We ran HISS on ordered In0.75Al0.25Bi (R3m) and found that its mean atomic volume is 36.0 Å^3/atom.

We ran vdW-DF3-opt1 on WRu2Zn (Fm-3m) (at 10 GPa) and found that its mean atomic volume is 13.5 Å^3/atom.

When Bi2SSe2 (C2/m) is calculated with HSE06+D3(BJ), the mean atomic volume is 27.1 Å^3/atom.

When ordered Zr1.5Ti0.5Pd (Amm2) is calculated with HSE, the mean atomic volume is 19.0 Å^3/atom.

When BaCdSe2 (P63/mmc) is calculated with HSE, the mean atomic volume is 28.8 Å^3/atom.

When Mg3HgS4 (P-43m) (at 2 GPa) is calculated with PET-MAD-S 1.6 (machine-learned potential), the mean atomic volume is 22.7 Å^3/atom.

When PtNi3O6 (R3) ((0001) biaxial strain, ε = +2%) is calculated with HSE, the mean atomic volume is 9.9 Å^3/atom.

When LuMo5 (P4/mmm) (-1% [100] uniaxial strain) is calculated with r²SCAN, the mean atomic volume is 16.9 Å^3/atom.

We ran GGA-PBEsol on Ta2V4AsP5 (Cm) and found that its mean atomic volume is 14.1 Å^3/atom.

When ZrAgAl (P-6m2) (+0.75% uniaxial strain along [0001]) is calculated with HSE, the mean atomic volume is 18.7 Å^3/atom.

When RbScGeCl6 (P312) ((10-10) biaxial strain, ε = -1.5%) is calculated with r²SCAN+rVV10, the mean atomic volume is 30.0 Å^3/atom.

We ran GGA-PBEsol on NiPt (Pm-3m) and found that its mean atomic volume is 12.7 Å^3/atom.